Calculated properties

compound  space group  case  functional  remark  result  experimental value
ScInN2  I41/amd, #141  -  GGA-PBEsol  -  direction-averaged hole mass mh (harmonic mean) 0.546 m_e  -
GeF2  Pnma, #62  -  GGA-PBE  doubtful: it relaxed to a cell whose proportions differ from the given one's by over 8%  direction-averaged hole mass mh (harmonic mean) 2.529 m_e  -
cuprite (Cu2O)  -  -  r²SCAN  -  direction-averaged hole mass mh (harmonic mean) 0.437 m_e; isotropic shear modulus μ (Hill approximation) 8.64 GPa; Hill-averaged Young's modulus 25.36 GPa; elastic stiffness coefficient c11 145.9 GPa; elastic stiffness coefficient c12 122.0 GPa  hole mass = 0.7 m_e, shear modulus = 10.35 GPa (cuprite), Young's modulus = 30.12 GPa (cuprite, 293 K), C11 = 116.5 GPa (pulse-echo), C12 = 108.6 GPa (cuprite, 293 K)
HfTiO4  Cm, #8  +3% (010) biaxial strain  GGA-PBE  doubtful  direction-averaged hole mass mh (harmonic mean) 4.118 m_e  -
AuCl  -  freestanding sheet, biaxial strain ε∥ = -0.5%  WC  -  direction-averaged hole mass mh (harmonic mean) 0.555 m_e  -
YInTe2Cl2  -  freestanding sheet, biaxial strain ε∥ = +1.2%  revPBE  -  direction-averaged hole mass mh (harmonic mean) 0.762 m_e  -
Ba2PbSnF8  P4mm, #99  -  PBE+D3(BJ)  -  direction-averaged hole mass mh (harmonic mean) 1.984 m_e  -
LiAlSe2  R-3m, #166  -  mBJ  -  direction-averaged hole mass mh (harmonic mean) 0.547 m_e  -
Sn4Se5S3  Cm, #8  +4.5% strain along [001], no Poisson relaxation  DFT-LDA  -  direction-averaged hole mass mh (harmonic mean) 0.894 m_e  -
Al4PAsSb2  Ama2, #40  -  GGA-PBE  -  direction-averaged hole mass mh (harmonic mean) 0.245 m_e  -
In3AlN4  Cm, #8  +1.5% (001) biaxial strain  r²SCAN  -  direction-averaged hole mass mh (harmonic mean) 0.318 m_e; E_strained − E_unstrained 4.621 meV/atom; average of the two in-plane principal stresses (tension taken as positive) 3.586 GPa  -
CuAlGeSe4  I-4  -1% biaxial strain in the (100) plane  GGA-PBEsol  -  direction-averaged hole mass mh (harmonic mean) 0.270 m_e; E_strained − E_unstrained 1.034 meV/atom; average of the two in-plane principal stresses (tension taken as positive) -0.704 GPa  -
NaAuC2N2  R-3, #148  under 2.5 GPa  GGA-PBEsol  doubtful  direction-averaged hole mass mh (harmonic mean) 0.173 m_e  -
PbAl2S4  Cccm, #66  +1% (001) biaxial strain  DFT-LDA  -  direction-averaged hole mass mh (harmonic mean) 0.740 m_e  -
GeSiC2  P-4m2, #115  -2.25% (001) biaxial strain  GGA-PBE  -  direction-averaged hole mass mh (harmonic mean) 0.414 m_e; E_strained − E_unstrained 14.25 meV/atom; average of the two in-plane principal stresses (tension taken as positive) -9.302 GPa  -
La2ScAlO6  P4/mmm  -  LAK  -  direction-averaged hole mass mh (harmonic mean) 0.776 m_e  -
WMoSe3Te  P3m1  -2.25% uniaxial strain along [11-20]  GLLB-SC  doubtful  direction-averaged hole mass mh (harmonic mean) 1.360 m_e  -
InHF2  P4/mmm  -  GGA-PBE  -  direction-averaged hole mass mh (harmonic mean) 0.602 m_e  -
InAlN2  R3m, #160  under uniaxial strain of +0.8% in the [0001] direction  PBE+D3  -  direction-averaged hole mass mh (harmonic mean) 0.293 m_e; E_strained − E_unstrained 0.782 meV/atom; uniaxial stress (+ tensile, − compressive) 2.385 GPa  -
double perovskite Cs2CuBiCl6  Fm-3m, #225  under 4 GPa  GGA-PBEsol  -  direction-averaged hole mass mh (harmonic mean) 0.380 m_e  -
LuScSi2Se7  C2, #5  under 8 GPa  PW91  -  direction-averaged hole mass mh (harmonic mean) 0.352 m_e  -
Pb3Ti2SnO9  Pm  -0.8% uniaxial strain along [010]  GGA-PBE  doubtful  direction-averaged hole mass mh (harmonic mean) 0.699 m_e  -
HfZrTi2O8  Pm, #6  +1.6% (001) biaxial strain  PBE+U  -  direction-averaged hole mass mh (harmonic mean) 2.574 m_e  -
VAsO5  P-1, #2  biaxially strained by +3% in the (001) plane, cell otherwise fixed  PBE+D3(BJ)  doubtful  direction-averaged hole mass mh (harmonic mean) 7.888 m_e  -